{"formula": "Au", "sg": "Fm-3m", "case": "Se on Au's site at the intrinsic stacking fault on (111)", "xc": "DFT-r2SCAN", "remark": "this method missed its lab check; a lower structure may be missing", "change in fault energy per 1% of sites, estimated for a dilute random solid solution [mJ/m²]": -6.6}
{"formula": "Ru", "sg": "Fm-3m", "case": "In on Ru's site at the intrinsic stacking fault on (111)", "xc": "r2SCAN (VASP)", "remark": "this method missed its lab check; the reference site may not be converged", "change in fault energy per 1% of sites, estimated for a dilute random solid solution [mJ/m²]": 33.2}
{"formula": "copper", "sg": "Fm-3m, no. 225", "case": "P on Cu's site at the intrinsic stacking fault on (111)", "xc": "DFT-r2SCAN", "remark": "this method missed its lab check", "change in fault energy per 1% of sites, estimated for a dilute random solid solution [mJ/m²]": -11.5}
{"formula": "aluminium", "sg": "Fm-3m, no. 225", "case": "Te on Al's site at the intrinsic stacking fault on (111)", "xc": "r2SCAN (VASP)", "remark": "this method missed its lab check", "change in fault energy per 1% of sites, estimated for a dilute random solid solution [mJ/m²]": -10.2}